Calculated properties

Calculations on W_In in rock-salt InP (Fm-3m) (6.25% W doping) with r2SCAN yield an electronic DOS in a window of about ±0.4 eV centered on the Fermi energy of 0.341 states/eV per atom.

Calculations on La2Ni3AgSi4 (P-4m2) with mBEEF yield an electronic DOS in a window of about ±0.4 eV centered on the Fermi energy of 0.496 states/eV per atom.

Calculations on W3Mo (C2/m) with r2SCAN+SOC yield an electronic DOS in a window of about ±0.4 eV centered on the Fermi energy of 0.443 states/eV per atom.

With LDA, we obtain for In_Ti in ZrTiSeTe3 (Pm) (substitution level 1/4) an electronic DOS in a window of about ±0.4 eV centered on the Fermi energy of 0.381 states/eV per atom.

Calculations on Sb_Te in Ba2AuTe2F2 (P-4m2) (substitution level 1/8) with HSE06 yield an electronic DOS in a window of about ±0.4 eV centered on the Fermi energy of 0.329 states/eV per atom.

Calculations on Cu9ZnGa2 (P4/mmm) with r2SCAN+D3(BJ)-ATM+SOC yield an electronic DOS in a window of about ±0.4 eV centered on the Fermi energy of 0.276 states/eV per atom.

Calculations on Ca2Pd3Sb (P63/mmc) with AM05 yield an electronic DOS in a window of about ±0.4 eV centered on the Fermi energy of 0.490 states/eV per atom.

Calculations on Co2HfSi2 (I4/mmm) with optPBE-vdW yield an electronic DOS in a window of about ±0.4 eV centered on the Fermi energy of 0.553 states/eV per atom.

Calculations on Sn_Ga (site 1 of 3) in La2Rh3PdGa4 (C222) (substitution level 1/12) with r2SCAN yield an electronic DOS in a window of about ±0.4 eV centered on the Fermi energy of 0.587 states/eV per atom.

With rMS-RPBEl, we obtain for Pb_Mo (next to 2 V and 6 W) in VW5Mo6 (Immm) (substitution level 1/12) an electronic DOS in a window of about ±0.4 eV centered on the Fermi energy of 0.549 states/eV per atom.

With r2SCAN+SOC, we obtain for AgCu2AuSn2 (Cmcm) an electronic DOS in a window of about ±0.4 eV centered on the Fermi energy of 0.308 states/eV per atom.

With r2SCAN+SOC, we obtain for Pb substituting for Mg (13-fold site) in Mg2Hf2Pt3 (R3m) (1 in 8) an electronic DOS in a window of about ±0.4 eV centered on the Fermi energy of 0.369 states/eV per atom.